[r2SCAN] SnC in P63mc: electron effective mass = 0.09 m_e
[PBEsol] Cu2 In1 O4 Sc1 in P2/m, (001) plane strained biaxially by +1%: calculated band gap = 1.2 eV